Calculated properties

Task: estimate the r2SCAN+rVV10 shifted to the HSE06 gap result for monoclinic Rb2LaPuTe4 (No. 10).
Answer: refractive index at 589 nm (nearly perpendicular to the ab plane) 2.38, refractive index at 589 nm (along b) 2.70 and refractive index at 589 nm (at 3° from a) 2.71

Task: estimate the r2SCAN+rVV10 shifted to the HSE06 gap result for monoclinic C23H12OS2 (No. 5).
Answer: refractive index at 589 nm (along b) 1.79, refractive index at 589 nm (nearly perpendicular to the bc plane) 2.26 and refractive index at 589 nm (at 6° from c) 3.48

Q: What does r2SCAN+rVV10 shifted to the HSE06 gap give for RbNpS2 (P63/mmc)?
A: The refractive index at 589 nm (across c) is 2.25 and the refractive index at 589 nm (along c) is 2.21.

Task: estimate the r2SCAN+U shifted to the HSE06 gap result for tetragonal PbCo2V2O8 (No. 110).
Answer: refractive index at 589 nm (across c) 2.35 and refractive index at 589 nm (along c) 2.32

Task: estimate the r2SCAN+rVV10 shifted to the HSE06 gap result for orthorhombic Cs2CoSe2 (No. 72).
Answer: refractive index at 589 nm (along a) 2.03, refractive index at 589 nm (along b) 2.03 and refractive index at 589 nm (along c) 2.23

Task: estimate the r2SCAN shifted to the HSE06 gap result for Rb2Ag4S3 (C2/m).
Answer: refractive index at 589 nm (along b) 2.58, refractive index at 589 nm (nearly perpendicular to the bc plane) 2.61 and refractive index at 589 nm (at 3° from c) 2.78

Task: estimate the r2SCAN+rVV10 shifted to the HSE06 gap result for C13H28N2O13 (P1).
Answer: refractive index at 589 nm (at 38° from b) 1.56, refractive index at 589 nm (at 39° from a) 1.59 and refractive index at 589 nm (at 47° from c) 1.61

Q: What does r2SCAN shifted to the HSE06 gap give for monoclinic Sm3BiO3 (No. 12)?
A: The refractive index at 589 nm (along b) is 3.13, the refractive index at 589 nm (at 10° from a) is 3.15 and the refractive index at 589 nm (at 39° from c) is 3.68.

Task: estimate the r2SCAN+rVV10 shifted to the HSE06 gap result for monoclinic FrAg2CuSe2 (No. 12).
Answer: refractive index at 589 nm (perpendicular to the ab plane) 2.29, refractive index at 589 nm (along b) 2.46 and refractive index at 589 nm (along a) 2.51

Task: estimate the r2SCAN shifted to the HSE06 gap result for rhombohedral Pb4Ti3TeO13 (No. 160).
Answer: refractive index at 589 nm (across c) 2.62 and refractive index at 589 nm (along c) 2.50

Q: What does r2SCAN+rVV10 shifted to the HSE06 gap give for rhombohedral Cs4HoY3Se8 (No. 166)?
A: The refractive index at 589 nm (across c) is 2.45 and the refractive index at 589 nm (along c) is 2.36.

Task: estimate the r2SCAN shifted to the HSE06 gap result for orthorhombic MgSn2O2(PO4)2 (No. 43).
Answer: refractive index at 589 nm (along a) 1.73, refractive index at 589 nm (along b) 1.72 and refractive index at 589 nm (along c) 1.71

Task: estimate the r2SCAN+U shifted to the HSE06 gap result for monoclinic Li2V(CO3)(PO4) (No. 4).
Answer: refractive index at 589 nm (at 35° from a) 1.64, refractive index at 589 nm (along b) 1.65 and refractive index at 589 nm (at 29° from c) 1.76

Task: estimate the r2SCAN shifted to the HSE06 gap result for NaUO2(AsO4) (P-1).
Answer: refractive index at 589 nm (at 29° from c) 1.71, refractive index at 589 nm (at 31° from b) 1.75 and refractive index at 589 nm (at 59° from a) 1.77

Q: What does r2SCAN+rVV10 shifted to the HSE06 gap give for KLiReBr6 (P-31c)?
A: The refractive index at 589 nm (across c) is 2.03 and the refractive index at 589 nm (along c) is 1.99.

Task: estimate the r2SCAN+rVV10 shifted to the HSE06 gap result for orthorhombic Cs2PdI2Cl2 (No. 25).
Answer: refractive index at 589 nm (along a) 1.70, refractive index at 589 nm (along b) 2.05 and refractive index at 589 nm (along c) 1.98

Task: estimate the r2SCAN+rVV10 shifted to the HSE06 gap result for orthorhombic RbAuSe (No. 63).
Answer: refractive index at 589 nm (along a) 2.07, refractive index at 589 nm (along b) 2.43 and refractive index at 589 nm (along c) 2.54

Q: What does r2SCAN+rVV10 shifted to the HSE06 gap give for monoclinic C12H8CoN2O6 (No. 15)?
A: The refractive index at 589 nm (at 27° from a) is 1.79, the refractive index at 589 nm (at 32° from c) is 2.20 and the refractive index at 589 nm (along b) is 2.32.

Q: What does r2SCAN shifted to the HSE06 gap give for orthorhombic CsTlRuF6 (No. 44)?
A: The refractive index at 589 nm (along a) is 1.62, the refractive index at 589 nm (along b) is 1.62 and the refractive index at 589 nm (along c) is 1.63.

Task: estimate the r2SCAN shifted to the HSE06 gap result for Li2ScReN4 (I212121).
Answer: refractive index at 589 nm (along a) 2.48, refractive index at 589 nm (along b) 2.58 and refractive index at 589 nm (along c) 2.60

Task: estimate the r2SCAN+rVV10 shifted to the HSE06 gap result for orthorhombic SbPSe3 (No. 62).
Answer: refractive index at 589 nm (along a) 4.69, refractive index at 589 nm (along b) 5.89 and refractive index at 589 nm (along c) 4.70

Task: estimate the r2SCAN shifted to the HSE06 gap result for monoclinic CaAg2RuF8 (No. 10).
Answer: refractive index at 589 nm (at 33° from a) 1.80, refractive index at 589 nm (along b) 2.29 and refractive index at 589 nm (at 37° from c) 3.15

Task: estimate the r2SCAN+U shifted to the HSE06 gap result for orthorhombic Li5FeF8 (No. 65).
Answer: refractive index at 589 nm (along a) 1.44, refractive index at 589 nm (along b) 1.44 and refractive index at 589 nm (along c) 1.46

Task: estimate the r2SCAN shifted to the HSE06 gap result for monoclinic CuZnP2O7 (No. 5).
Answer: refractive index at 589 nm (at 31° from a) 1.66, refractive index at 589 nm (at 48° from c) 1.77 and refractive index at 589 nm (along b) 1.78